Q: What does GFN1-xTB (tight binding) give for a neutral vacant Si site (VSi) (site 2 of 9) in CSi3 (Pm) (24-atom cell)?
A: The density of electronic states g(E) within roughly 0.4 eV on either side of the Fermi level is 0.214 states/eV per atom.

Task: estimate the DFT (LDA) result for a neutral As-on-W antisite (AsW) in TaWAs4 (Cm) (36-atom cell).
Answer: density of electronic states g(E) within roughly 0.4 eV on either side of the Fermi level 0.321 states/eV per atom

Q: What does PBE+D4 give for P substituting for O in In2CO (R3m) (1 in 7)?
A: The density of electronic states g(E) within roughly 0.4 eV on either side of the Fermi level is 0.176 states/eV per atom.

Q: What does AM05 give for G-phase Ti6Ni16Ge7?
A: The density of electronic states g(E) within roughly 0.4 eV on either side of the Fermi level is 0.713 states/eV per atom.

Q: What does vdW-DF give for Ta6CN2 (P312)?
A: The density of electronic states g(E) within roughly 0.4 eV on either side of the Fermi level is 0.311 states/eV per atom.

Task: estimate the DFT-r2SCAN result for fcc iridium.
Answer: density of electronic states g(E) within roughly 0.4 eV on either side of the Fermi level 0.846 states/eV per atom

Q: What does DFT-PBEsol give for As incorporated on the Si sublattice (AsSi) (next to 2 Ge, 2 Si and 8 Ti) in Ti4Si3Ge (Fmmm) (8.33% As)?
A: The density of electronic states g(E) within roughly 0.4 eV on either side of the Fermi level is 0.630 states/eV per atom.

Task: estimate the DFT-PBEsol result for Zn substituting for Ni in Ni2B (I4/mcm) (1 in 16).
Answer: density of electronic states g(E) within roughly 0.4 eV on either side of the Fermi level 0.583 states/eV per atom

Q: What does rSCAN give for ZrNbO4 (P-4m2) (remark: doubtful)?
A: The density of electronic states g(E) within roughly 0.4 eV on either side of the Fermi level is 0.503 states/eV per atom.

Task: estimate the TPSS result for a neutral N vacancy in Fe3N (P6322) (24-atom cell).
Answer: density of electronic states g(E) within roughly 0.4 eV on either side of the Fermi level 0.877 states/eV per atom, spin polarisation of the electronic states near the Fermi level -42.37 %, M_tot per cell 39.91 μB and largest single-site spin moment (m_max) 2.571 μB

Task: estimate the DFT-PBEsol result for TaNbW2Si8 (P-1).
Answer: density of electronic states g(E) within roughly 0.4 eV on either side of the Fermi level 0.249 states/eV per atom, G_H 170.2 GPa, Young's modulus E in the Hill approximation 401.4 GPa, maximum zone-centre vibrational frequency of the computational cell 402.8 cm⁻¹, mixing enthalpy with respect to C2/m TaWSi4 and C2/m NbWSi4 -0.240 meV atom⁻¹ and Poisson's ratio (Hill) 0.179

Task: estimate the vdW-DF result for Co incorporated on the Ir sublattice (CoIr) in IrAgSi2 (Pmn21) (25% Co).
Answer: density of electronic states g(E) within roughly 0.4 eV on either side of the Fermi level 0.370 states/eV per atom

Q: What does DFT-PBEsol give for Au5CuSn6 (P-3m1)?
A: The density of electronic states g(E) within roughly 0.4 eV on either side of the Fermi level is 0.341 states/eV per atom.

Task: estimate the optB88-vdW result for Nb5Se2S2 (C2/m).
Answer: density of electronic states g(E) within roughly 0.4 eV on either side of the Fermi level 0.518 states/eV per atom

Q: What does DFT-PBEsol give for Ge incorporated on the Al sublattice (GeAl) (4-fold site) in AlGaNAs (P3m1) (12.5% Ge)?
A: The density of electronic states g(E) within roughly 0.4 eV on either side of the Fermi level is 0.132 states/eV per atom.

Task: estimate the DFT (LDA) result for a neutral Sn-on-As antisite (SnAs) in rocksalt tin monoarsenide (32-atom cell).
Answer: density of electronic states g(E) within roughly 0.4 eV on either side of the Fermi level 0.374 states/eV per atom